{"formula": "rhombohedral Cu3InO2 (0001) surface", "sg": "R-3m", "case": "13.0 Å thin film", "xc": "PBEsol+D3(BJ)", "electron affinity (EA) [eV]": 4.04}
{"formula": "monoclinic AlGa2In3As6", "sg": "Cm", "case": "neutral Ga vacancy defect (VGa) (site 2 of 2), pure-element reservoirs, 36-atom supercell", "xc": "DFT-PBE", "ΔE_f [eV]": 3.15}
{"formula": "tetragonal PtFeNi2", "sg": "P4/mmm", "xc": "DFT-PBE", "DOS within ~0.4 eV of E_F [states/eV per atom]": 0.912, "spin polarization P close to the Fermi level [%]": -50.22, "maximum atom-resolved spin moment [μ_B]": 2.984}
{"formula": "monoclinic Ge2STe", "sg": "Cm", "xc": "HSE06@PBE", "calculated band gap E_g [eV]": 0.94}